DFT results

InGaZnO₄ (amorphous, low density, 4.75 g/cm³), O atom (neighbours Zn at 2.03 Å (which has 5 O), In at 2.04 Å (4 O), In at 2.13 Å (5 O); 2.52 Å from the defect) at an O vacancy (charge +2; the missing O was bonded to 3 In; nearest metals In at 2.2 Å, In at 2.3 Å, In at 2.6 Å, Ga at 3.3 Å and Zn at 3.7 Å)
functional: HSE06 ΔSCF on r2SCAN geometries
remark: not checked against measurements; a learned potential made the glass; includes a lasting rearrangement of the glass; without the cell's charged background, about 0.2 eV higher per unit of positive charge
O 1s core-level binding energy shift relative to the O average in the defect-free film: 0.31 eV